bare Ru(0001), reaction [C2H5S]* + Hf(NMe2)4 → NMe2* + [C2H5S]Hf(NMe2)3 (Hf(NMe2)4 = tetrakis(dimethylamido)hafnium) at a full inhibitor layer of diethyl disulfide (bound by Et2S2 → 2 C2H5S*; 2.5 per nm²), less one molecule per cell,, 1.57 nm² cell, gas at 10 Pa by transition-state theory on r²SCAN+rVV10 (remark: not checked against measurements; an unconfirmed saddle; with estimated vibrations) -> log₁₀ of the Arrhenius prefactor for the surface reaction starting from the adsorbed state, in s⁻¹, at 250 °C 13.1, log10 of the rate constant from the adsorbed state in s⁻¹ at 250 °C 2.1
bare amorphous HfO2, reaction Mo(CO)6 → Mo(CO)5* + CO, 1.19 nm² cell, gas at 10 Pa by transition-state theory on rev-vdW-DF2//r²SCAN+rVV10 (remark: this method missed its lab check on sticking probabilities; one patch of a glass that a learned potential made) -> log10(r_net / s⁻¹) per site at 150 °C, competing reactions neglected -2.9, log10(r_net / s⁻¹) per site at 250 °C, competing reactions neglected -2.6, log10(r_net / s⁻¹) per site at 350 °C, competing reactions neglected -2.3, log10(r_net / s⁻¹) per site at 450 °C, competing reactions neglected -2.1
bare tungsten(110), (diisopropylamino)silane adsorbed on a full inhibitor layer of aniline (bound by aniline → C6H6N* + ½ H2; 2.7 per nm²), slab cell with a surface area of 1.48 nm² by rev-vdW-DF2//r²SCAN+rVV10 (remark: not checked against measurements; the inhibitors move aside, over an unknown barrier) -> adsorption energy for molecular (undissociated) adsorption, negative if favourable -1.50 eV
clean TiN(100) surface, reaction C4H7O2* → C4H7O* + O* at a full inhibitor layer of butanoic acid (bound by nPrCOOH → C4H7O2* + ½ H2; 5.6 per nm²), slab cell with a surface area of 1.78 nm² by optB88-vdW//r²SCAN+rVV10 (remark: r2SCAN+rVV10 missed its lab check on layers' densities and losses; the products may lie far above their lowest places) -> energy change of reaction, with the products still adsorbed 2.06 eV
β-Si₃N₄(0001) with 6.0 × 10¹⁴ cm⁻² OH and 6.0 × 10¹⁴ cm⁻² NH, reaction N-H* + Mo(PhEt)2 → N-Mo(PhEt)(PhEt·H)* (Mo(PhEt)2 = bis(ethylbenzene)molybdenum), slab cell with a surface area of 1.50 nm² by r²SCAN+rVV10 (remark: this method missed its lab check on barriers; a lower path may exist; a structure isn't fully relaxed; its electronic state is in doubt; the slab has a lower form) -> activation barrier from the adsorbed state 4.87 eV, E_TS − E(separated reactants) 3.94 eV
SiOCH, modeled as methylated amorphous SiO₂ with 2.8 Si-CH₃ and 1.4 OH per nm², reaction O-H* + Cu(dmap)2 → O-Cu(dmap)* + Hdmap (Cu(dmap)2 = bis(1-dimethylamino-2-propoxo)copper) at a full inhibitor layer of (dimethylamino)trimethylsilane (bound by SiMe3(NMe2) + H* → SiC3H9* + C2H7N; 0.7 per nm²), lateral cell area 1.45 nm², under 10 Pa of gas by transition-state theory on ωB97M-V//r²SCAN+rVV10 (remark: not checked against measurements; one patch of a glass that a learned potential made; the slab may have a lower form; with estimated vibrations) -> log10(r_net / s⁻¹) per site at 150 °C, competing reactions neglected -2.3, log10(r_net / s⁻¹) per site at 250 °C, competing reactions neglected -1.1, log10(r_net / s⁻¹) per site at 350 °C, competing reactions neglected -0.3
bare Cu(100), reaction Ru(tmm)(CO)3 → Ru(tmm)(CO)2* + CO* (Ru(tmm)(CO)3 = tricarbonyl(trimethylenemethane)ruthenium) at a full inhibitor layer of butanethiol (bound by BuSH → C4H9S* + ½ H2; 5.9 per nm²), less one molecule per cell,, 1.01 nm² cell by optB88-vdW//r²SCAN+rVV10 (remark: not checked against measurements; the reference layer relaxed to a lower form) -> E_TS − E(separated reactants) 1.18 eV, activation barrier from the adsorbed state 1.72 eV, E_TS(inhibited) − E_TS(uninhibited), each at its best site 1.65 eV
hydroxylated m-ZrO₂(1̄11), bridging OH coverage 4.5 nm⁻², reaction [C6H5N]H* + Zr(NMe2)4 → [C6H5N]Zr(NMe2)3* + HNMe2 (Zr(NMe2)4 = tetrakis(dimethylamido)zirconium) at a full inhibitor layer of aniline (bound by aniline + OH* → C6H6N* + H2O; 2.3 per nm²), less one molecule per cell,, lateral cell area 1.33 nm², under 10 Pa of gas by transition-state theory on optB88-vdW//r²SCAN+rVV10 (remark: not checked against measurements; with estimated vibrations) -> log10 of the rate constant from the adsorbed state in s⁻¹ at 250 °C 1.3
model of the native oxide film on cobalt, wurtzite CoO(0001) with bridging OH at a surface density of 5.7 nm⁻², reaction O-H* + MoO2Cl2 → O-MoO2Cl* + HCl at a full inhibitor layer of butylphosphonic acid (bound by BuPO3H2 → PC4H10O3* + H*; 2.8 per nm²), slab cell with a surface area of 1.40 nm² by rev-vdW-DF2//r²SCAN+rVV10 (remark: not checked against measurements; an unconfirmed saddle; its electronic state is in doubt; this method nearly closes the oxide's gap) -> E_TS − E(separated reactants) -0.18 eV, activation barrier from the adsorbed state 0.72 eV, E_TS(inhibited) − E_TS(uninhibited), each at its best site 1.09 eV